First-principles data

Formula  Symmetry  Case  Method  Remark  Result
gas-phase reaction SnMe2Cl2 → SnMeCl2 + Me  -  -  a collision-limit estimate on ωB97M-V//PBE0-D3(BJ)  not checked against measurements  log₁₀ of the upper-bound high-pressure-limit rate coefficient in s⁻¹ at 200 °C -13.1; log₁₀ of the upper-bound high-pressure-limit rate coefficient in s⁻¹ at 300 °C -7.5; log₁₀ of the upper-bound high-pressure-limit rate coefficient in s⁻¹ at 400 °C -3.7
InP (indium phosphide)  F-43m, no. 216  substitutional Sb on the In site at the (111) intrinsic stacking fault, net charge 0, measured from its energy on the bulk site  HSE06 on r2SCAN geometries (VASP)  not checked against measurements  E_site at d = 0.4 Å from the fault center (cation-face side, hexagonal layer) -0.097 eV; segregation energy E_seg (negative if favourable) in locally hexagonal stacking, 3.0 Å from the fault centre on the anion-face side -0.027 eV
CH2OH* → CHOH* + H* on Al/Ir-terminated IrAl(110)  -  -  RPBE//rev-vdW-DF2  not checked against measurements  reaction energy at infinite separation of the adsorbed species -0.37 eV
amorphous SiO2 with one OH group to six Si (modelled as Si36O75H6)  -  reaction Si-OH + H2O → Si-OH + H2O of one molecule with one Si-OH bond, lowest found in a search over such bonds  r2SCAN on r2SCAN+rVV10 geometries  barely checked against measurements; the glass is a bond-switching model; probably about 0.2 eV too low, to judge by coupled cluster on molecules  energy of the transition state with respect to the separated reactants (free molecule and glass) 0.81 eV
CH4* on rutile TiO2(110) chlorinated with 2.6 on-top and 2.6 bridging Cl per nm²  -  not dissociated, surface concentration 0.87E14 cm-2  ωB97M-V//r2SCAN+rVV10  not checked against measurements; depends on the slab's thickness  adsorbate binding energy Eb (more negative = stronger binding) -0.35 eV
RhSe2  Pnma  r2SCAN structure, axes b < c < a  r2SCAN + Boltzmann transport with a constant relaxation time  this method missed its lab check on Hall coefficients for a constant mean free path; it has a gap, or nearly one, in some functional, so may be no metal  weak-field ordinary Hall coefficient at 295 K with the magnetic field along the a axis -46.2 ×10⁻¹⁰ m³/C; weak-field ordinary Hall coefficient at 295 K with the magnetic field along the b axis -126 ×10⁻¹⁰ m³/C; RH (ordinary, B → 0, B ∥ c, T = 295 K, negative if electron-like) -73.8 ×10⁻¹⁰ m³/C; ordinary RH at 295 K (low-field limit, directional average, negative if electron-like) -81.9 ×10⁻¹⁰ m³/C
H-covered Si(001)-2×1  -  reaction GaCl3(g) + H* → GaCl2* + HCl(g) (exchange with a surface group; the two bonds swap partners) at a surface Ge atom next to Si, 2.36 nm² cell  transition-state theory on rev-vdW-DF2//r2SCAN+rVV10  not checked against measurements  log10 r (r in s⁻¹ per free site), from the gas phase at 1 Torr and 400 °C -0.7; log10 r (r in s⁻¹ per free site), from the gas phase at 1 Torr and 600 °C 0.1; log10 r (r in s⁻¹ per free site), from the gas phase at 1 Torr and 800 °C 0.6; log10 r (r in s⁻¹ per free site), from the gas phase at 1 Torr and 1000 °C 1.0; log₁₀ of the first-order rate constant for reaction from the adsorbed state, in s⁻¹, at 400 °C 5.9; log₁₀ of the first-order rate constant for reaction from the adsorbed state, in s⁻¹, at 600 °C 7.6
hydrogenated amorphous silicon, with 10% H (modelled as H12Si108)  -  reaction Si-H + HF → Si-F + H2 of one molecule with one Si-H bond, at one 1.5 Å bond picked for a low product, with the attacked Si bonded to 1 H and 3 Si, and the leaving H to 1 Si, in the product  r2SCAN+rVV10  a learned potential made the glass  Bader effective charge of the Si being attacked 0.84 e; Bader charge of the fluorine from the molecule -0.89 e
CHCO* dissociation into CH* and CO* on Ni(111)  -  -  r2SCAN+rVV10//rev-vdW-DF2  the same calculation in rev-vdW-DF2 missed its lab check  ETS − EIS, with the adsorbed reactant as initial state 0.49 eV
gas-phase reaction HfCl4 + Si(OCH3)(OSiH3)3 → Hf(OSi(OSiH3)3)Cl3 + CH3Cl  -  second reactant: a molecular model of a methoxy group; surface modeled: silica  ωB97X-D3(BJ)  -  length of the newly formed Hf–O bond in the first product 1.91 Å; Mayer bond order of the first product's new hafnium–oxygen bond 1.09; Hirshfeld atomic charge of hafnium in product 1 0.70 e; C-Cl bond length in the second product (bond formed by the reaction) 1.77 Å; BO_Mayer(C–Cl) of the new bond in product 2 0.97; Hirshfeld atomic charge of C in the second reaction product -0.08 e
HF2⁻-mediated Y–O bond scission in the Y2O3 model cluster YF2(H2O)-OY(OH)2(H2O) in water  -  with 3 extra explicit water molecules and 1 M etchant, route where the new group first attaches to the metal  r2SCAN-D4/SMD//B3LYP-D4  this method missed its lab check; the change with temperature is unreliable; rough, as its top isn't a saddle; the metal has fewer neighbors than in many solids, so may react far more easily than its film; the metal may hold too few waters; ωB97M-V's barriers on metals are below measured ones; forms with a further bridge, which can be much lower, were left out  log10 of the per-bond transition state theory rate in s⁻¹ at 80 °C in 1 M etchant 7.6
CoSi2  Fm-3m  free-standing 0.75 nm thick (110) film, 4 atomic layers, with 5 Cl atoms/nm² adsorbed in an ordered layer on the top face  PBEsol on rescaled r2SCAN geometries  not checked against measurements  surface binding energy per adsorbed Cl atom with respect to ½ Cl2 (negative if favourable, not ZPE-corrected) -1.90 eV